First-principles data

When inward diffusion of O at the N-terminated ε-TaN(10-11) surface (1.2 O atoms/nm², from its most stable site up to 2.15 Å deep to that 2.15 to 4.3 Å deep) is calculated with RPBE on rescaled rev-vdW-DF2 geometries (remark: not checked against measurements; metastable, as a structure with a displaced host atom lies lower; a lower minimum on the outer side makes the barrier from there higher; the saddle leads to a state with a displaced host atom; not the effective barrier, as the route passes a lower minimum that would trap the atom), the E_TS − E_IS without zero-point energy is 0.89 eV.